Calculated properties

When the gas-phase reaction SeH(OMe) → SeH2 + HCHO is calculated with CCSD(T)//ωB97M-V (remark: not checked against measurements), the one-step activation enthalpy at 298 K is 245.6 kJ mol⁻¹. We ran RPBE//r2SCAN+rVV10 on the reaction O-H* + Hf(OiPr)4 → O-Hf(OiPr)3* + iPrOH (first ligand exchange) on m-HfO₂(1̄11) surface with mixed hydroxylation, 2.3 bridging and 2.3 terminal OH per nm² (surface cell area 1.31 nm²) (remark: r2SCAN+rVV10 missed its lab check on barriers) and found that its E_a from the adsorbed state is 0.62 eV, its transition-state energy relative to the separated reactants is 0.43 eV, its reverse barrier from the adsorbed products is 0.08 eV and its overall barrier height, largest energy difference between any state and a later, higher one, counting desorption is 0.62 eV. We ran PBE0-D3(BJ)/SMD//B3LYP-D4 on the oxidation of the Si–Ge bond in the SiGe cluster model Si(GeH₃)F₂-GeH₃ by H₂O₂ in aqueous solution (microsolvated by 3 additional H2O, c(etchant) = 1 mol/L, oxidation in multiple steps) (remark: this method missed its lab check) and found that its relative Gibbs energy of the pre-reactive complex (25 °C, separated reactants as zero) is 31.5 kJ mol⁻¹, its ΔG‡(TS1) vs. separated reactants (Si–O formation + H transfer, 25 °C) is 39.6 kJ mol⁻¹, its Gibbs free energy change for forming the intermediate adduct from the separated reactants at 25 °C is 37.7 kJ mol⁻¹, its Gibbs energy of the second transition state relative to the separated reactants (Ge-O forms, Si-Ge breaks, O-O breaks and 2 H transfers, 25 °C) is 59.1 kJ/mol and its Gibbs free energy of the product complex relative to the separated reactants at 25 °C is -432.1 kJ mol⁻¹. We ran HSE06 ΔSCF on r2SCAN+rVV10 geometries on an N atom (bonded to 2 C and Ti, and to Mg of the surface; N-C 1.46 Å, N-Ti 1.96 Å, N-surface Mg 2.36 Å) of intact adsorbed Ti(NMe2)4 on clean MgO(100) slab (coverage 0.71 × 10¹⁴ cm⁻²) (remark: its lab check passed, but had no case like this) and found that its nitrogen 1s ionisation energy referred to the adsorbate-free surface's vacuum level after calibration against a single measured line is 402.81 eV. We ran r2SCAN on Na diffusion by exchange with a vacancy in cobalt disilicide [Fm3̄m] (Si-site substitutional–vacancy pair, vacancy also on the Si site) (remark: this method missed its lab check) and found that its diffusion activation energy at constant vacancy concentration is 0.73 eV. When gaseous GeCl2(py) (py: pyridine) is calculated with PBE0-D3(BJ), the r(Ge-Cl) between the central atom and the ligand is 2.244 Å, the r(Ge-N) between the central atom and the ligand is 2.157 Å, the IAO atomic charge at the Ge centre is 0.51 e and the net Bader charge on the Ge center is 1.13 e. When the intermediate in the aqueous oxidation of the Si-Ge bond of Si(GeH3)3-GeH3 (a cluster model of SiGe) by HO2⁻ (3 further explicit waters, etchant at 1 mol/L, multistep oxidation; at this point: adduct) is calculated with ωB97M-V/SMD//B3LYP-D4, the WBI of the Si–Ge bond to the leaving group is 0.92, the partial charge on the central Si from IAO population analysis is 0.35 e, the IAO charge on the leaving Ge is 0.19 e and the Si–O Wiberg index for the newly created bond is 0.37. We ran r2SCAN-D4//ωB97X-D3(BJ) on the gas-phase dissociation ZrCpF2 → ZrCpF + F (remark: not checked against measurements) and found that its dissociation energy at 0 K is 6.66 eV. We ran PBEsol on HSE06 geometries on N on O's site next to N on O's site in α-Al2O3 [R-3c] (charge -1, spin 1/2, about C1 symmetry, nucleus: Al with 5 O at 1.87 to 2.01 Å and 1 N at 1.98 Å, 1.98 Å from the atom with the most spin) (remark: the sign means little, as η is near 1) and found that its e²qQ/h of ²⁷Al is -3.90 MHz. We ran rev-vdW-DF2 on an ordered monolayer of the thiol C6H6S (R-SH → RS* + ½ H2, R = phenyl) on bare Ta(110) (5.21 molecules per nm², 2 per cell) (remark: this kind of calculation missed its lab check; such changes were mostly too negative) and found that its Φ_coated − Φ_uncoated is -2.19 eV. When Nb on Si's site in beta-Si3N4 [P63/m] is calculated with DD-RSH-CAM (remark: this method missed its lab check on levels), the free-to-bound emission linewidth at 300 K (electron capture in charge state +1) is 0.69 eV. When the reaction Ru(EtCp)2 → C14H17Ru* + H* (by C-H scission; Ru(EtCp)2 = bis(ethylcyclopentadienyl)ruthenium) at a full inhibitor layer of 3-hexyne (bound by hexyne → C6H9* + ½ H2; 3.4 per nm²) on clean W(110) surface (1.48 nm² supercell, gas pressure 10 Pa) is calculated with transition-state theory on r2SCAN+rVV10 (remark: not checked against measurements; an unconfirmed saddle; with estimated vibrations), the Arrhenius activation energy referenced to the adsorbed state at 250 °C is 1.62 eV, the log₁₀ of the Arrhenius prefactor for the surface reaction starting from the adsorbed state, in s⁻¹, at 250 °C is 12.6, the log10 of the rate constant from the adsorbed state in s⁻¹ at 250 °C is -3.0, the common logarithm of the rate coefficient for the reverse process (per second) at 250 °C is 7.5 and the log10 of the reaction probability per surface collision at 250 °C is -15.0. We ran ωB97M-V//r2SCAN+rVV10 on the etch step *La + *OH + HBr(g) → *La-Br + H2O(g) (HBr turning OH into H2O) on hydroxylated hexagonal La2O3(0001), with 10.0 OH per nm² (surface unit cell of 1.20 nm²) (remark: not checked against measurements; the surface has many forms, and lower ones may exist; the surface is metastable, as it has a lower form) and found that its energy of reaction between the separated reactants and the separated products is -1.34 eV, its minimum ΔE_rxn over the sites sampled (separated reactants → separated products) is -1.58 eV and its reaction energy from the separated reactants to the adsorbed products, before desorption is -1.62 eV. When Sb on the In site (Sb_In) in indium monophosphide (uncharged defects, concentration 1×10^20 cm^-3) is calculated with PBEsol (partly with r2SCAN force constants) + T-matrix and Boltzmann transport (remark: the same calculation in r2SCAN missed its lab check; from a small supercell, whose images affect the defect strongly; the force constants are rough), the average rate of phonon scattering by defects at 0.5 THz from bond-stiffness changes alone is 1.0 ns⁻¹, the average rate of phonon scattering by defects at 1 THz from bond-stiffness changes alone is 57 ns⁻¹, the average rate of phonon scattering by defects at 1.5 THz from bond-stiffness changes alone is 120 ns⁻¹, the average rate of phonon scattering by defects at 2 THz from bond-stiffness changes alone is 41 ns⁻¹ and the average rate of phonon scattering by defects at 3 THz from bond-stiffness changes alone is 3.8 ns⁻¹. When a Ga atom (bonded to 4 O; to 5 O without the defect; 2.60 Å from the defect) at an O vacancy holding one H (charge -1; as H on metal; the missing O was bonded to 1 In and 2 Ga; nearest metals Ga at 1.5 Å, Zn at 1.6 Å, Zn at 2.3 Å, Ga at 2.5 Å and Ga at 3.0 Å) in amorphous InGaZnO4 is calculated with r2SCAN (remark: such values missed their lab check; a learned potential made the glass; metals trap two of the electrons, and in HSE06 such forms are almost never as stable as charge +1), the ⁷¹Ga C_Q is 29.0 MHz and the asymmetry η_Q of the quadrupole coupling tensor is 0.36. When the gas-phase reaction Cr(nacnac)3 → Cr(nacnac)2 + nacnac (nacnac: N,N'-dimethyl-2,4-pentanediiminato) is calculated with ωB97M-V//PBE0-D3(BJ) (remark: not checked against measurements), the bond strength as the dissociation enthalpy at T = 298 K is 296.6 kJ mol⁻¹, the Gibbs free energy change of the reaction at 298 K and 1 bar is 220 kJ mol⁻¹, the Gibbs free energy change of the reaction at 500 K and 1 bar is 168 kJ mol⁻¹ and the Gibbs free energy change of the reaction at 700 K and 1 bar is 116 kJ mol⁻¹. When a free-standing (110) film of 8 cation layers cut from monoclinic (P21/c) Hf0.5Zr0.5O2 (Hf and Zr in alternate planes, with 1 H2O taken up on each face per 38 Å² cell) is calculated with r2SCAN+rVV10 (remark: the same calculation in HSE06 missed its lab check; sensitive to the arrangement of H; the k-mesh can miss a band edge), the ionisation energy I from bulk E_v at the face with higher E_vac is 6.94 eV and the ionization energy (IE) from the bulk VBM to the lower of the two faces' vacuum levels is 6.85 eV. We ran scalar-relativistic r2SCAN on an isolated neutral Hf–Re atom pair (lowest-energy electronic solution found) and found that its highest occupied one-electron energy level at an internuclear separation of 1 Å is -2.72 eV, its highest occupied one-electron energy level at an internuclear separation of 1.1 Å is -2.80 eV, its highest occupied one-electron energy level at an internuclear separation of 1.2 Å is -2.93 eV, its highest occupied one-electron energy level at an internuclear separation of 1.3 Å is -3.13 eV, its highest occupied one-electron energy level at an internuclear separation of 1.4 Å is -3.40 eV and its highest occupied one-electron energy level at an internuclear separation of 1.5 Å is -3.74 eV. We ran HSE06 on r2SCAN geometries on the 28 Ga atoms in a-InGaZnO (In:Ga:Zn = 2:2:1) (sample 8, generated by quenching, no defect introduced) (remark: such values missed their lab check; a learned potential made the glass) and found that its mean absolute ⁷¹Ga quadrupolar coupling constant C_Q over all sites is 15.5 MHz and its site-averaged magnitude of the ⁷¹Ga NMR quadrupolar coupling C_Q (25 sites with 4 O in the first coordination shell) is 15.6 MHz. We ran B2GP-PLYP-D3(BJ)//ωB97X-D3(BJ) on the electron-induced dipolar dissociation of gaseous Zr(SiH₃)Cl₃ into Cl⁻ and rearranged Zr(SiH₃)Cl₂⁺ (remark: not checked against measurements) and found that its thermochemical onset at 0 K is 8.68 eV. We ran optB88-vdW//rev-vdW-DF2 on bond scission in MoCl₂* yielding MoCl* + Cl* on hexagonal MoSi₂(101̄1) terminated by Si atoms (remark: this method puts whole depositions too far uphill; a bond is so stretched that an adsorbate may be little more than its pieces) and found that its reaction energy at infinite separation of the adsorbed species is -0.36 eV. We ran ωB97M-V/SMD//B3LYP-D4 on the intermediate in the aqueous cleavage of the Si-C bond of Si(OH)3-CH2SiH3 (a cluster model of SiC or SiCO) by OH⁻ (4 further explicit waters, etchant at 1 mol/L, associative path; at this point: adduct) and found that its WBI of the Si–C bond to the leaving group is 0.73, its partial charge on the central Si from IAO population analysis is 1.76 e and its IAO charge on the leaving C is -1.10 e. When intralayer interstitial Cr in free-standing monolayer WSe₂ (2H phase) is calculated with HSE06 (remark: the same atoms are lower as another defect; such values missed their lab check), the (2+/+) level relative to the valence band maximum is -0.18 eV, the (2+/+) level's depth below the conduction band minimum is 2.26 eV, the absolute (+2/+1) transition level (vacuum level = 0) is -5.66 eV, the (+/0) level relative to the valence band maximum is 0.75 eV, the donor ionization energy (+/0) is 1.33 eV and the absolute (+1/0) transition level (vacuum level = 0) is -4.72 eV. When gaseous InMeF (name: fluoro(methyl)indium) is calculated with binary-encounter-Bethe (BEB) theory on Hartree-Fock orbitals with an ωB97M-V threshold (remark: not checked against measurements), the Maxwellian electron-impact ionization rate coefficient at T_e = 2 eV is 2.9e-16 m³/s, the Maxwellian electron-impact ionization rate coefficient at T_e = 3 eV is 1.8e-15 m³/s, the Maxwellian electron-impact ionization rate coefficient at T_e = 5 eV is 1e-14 m³/s and the Maxwellian electron-impact ionization rate coefficient at T_e = 10 eV is 5e-14 m³/s. We ran HSE06-D3//r2SCAN+rVV10 on PCl₃ adsorbed on the clean m-ZrO₂(1̄11) surface (0.75 intact molecules per nm²) (remark: not checked against measurements; at best metastable, as a reacted form is lower in r2SCAN+rVV10) and found that its adsorption energy E_ads (negative = exothermic) is -1.24 eV. We ran r2SCAN+rVV10 on a coherent rutile TiO₂/SnO₂ multilayer with periodic (001) stacking (period of 7 + 1 cation planes, relaxed to zero stress) (remark: not checked against measurements) and found that its E_form from 0.875 rutile-type TiO₂ + 0.125 rutile-type SnO₂ is 35.0 meV per formula unit. We ran LDA on the intermediate state of parallel-stacked bilayer InSe midway between the AbbA BccB and AbbA CaaC configurations (biaxial strain ε = +4%, site order: bottom to top, uppercase = anion) (remark: not checked against measurements) and found that its energy referenced to the AbbA BccB configuration is 30.15 meV per unit cell and its interlayer separation measured between the facing planes of atoms is 2.940 Å. We ran transition-state theory on r2SCAN+rVV10 on the reaction O-H* + MoCl5 → O-MoCl4* + HCl at a full inhibitor layer of ethanol (bound by EtOH + OH* → C2H5O* + H2O; 5.6 per nm²), less one molecule per cell, on Cu₂O(100) with 5.6 bridging OH per 100 Å² (model for the native oxide on copper) (1.43 nm² supercell, gas pressure 10 Pa) (remark: not checked against measurements; an unconfirmed saddle; with estimated vibrations) and found that its log₁₀ of the Arrhenius prefactor for the surface reaction starting from the adsorbed state, in s⁻¹, at 400 °C is 13.2 and its log10 of the rate constant from the adsorbed state in s⁻¹ at 400 °C is 6.3. We ran r2SCAN-D4/SMD//B3LYP-D4 on the aqueous cleavage of the Si-O bond of Si(OSiH3)2(CH3)-OSiH3 (a cluster model of a low-k organosilicate) by OH⁻ (3 further explicit waters, etchant at 1 mol/L, associative path) (remark: this method missed its lab check; the change with temperature is unreliable) and found that its log10 of the Eyring rate constant per bond (s⁻¹) at 80 °C and 1 M etchant is 3.0. When Au adatom on free-standing graphene with a divacancy having 4 edge C atoms substituted by O is calculated with HSE06+rVV10 on r2SCAN+rVV10 geometries (remark: the same calculation in r2SCAN+rVV10 missed its lab check), the E_ads at the most favorable site, referenced to the isolated atom, positive for binding is 0.80 eV, the E_TS − E_free atom for penetration through the sheet is 1.80 eV, the energy relative to an adatom on the pristine sheet at its deepest site is -0.49 eV and the energy at the through-sheet saddle point with respect to an adatom on the defect-free sheet is 2.11 eV. When rock salt AlN with Ca on 25% of the cation sites and Hf on 25% of the cation sites (stress-free, one quasi-random Al24Ca12Hf12N48 cell) is calculated with PBEsol (remark: the same calculation in r2SCAN+rVV10 missed its lab check), the energy above the wurtzite phase is 22.3 meV per formula unit. When an inhibitor layer of isopropanol (bound by iPrOH → C3H7O* + ½ H2) on clean Mo(110) surface (1.54 nm² surface unit cell) is calculated with optB88-vdW//r2SCAN+rVV10 (remark: r2SCAN+rVV10 missed its lab check on layers' densities and losses; the full layer's count is a toss-up), the θ_sat, until sites run out or further molecules gain over 1.3 eV less than the first is 4.6 molecules per nm².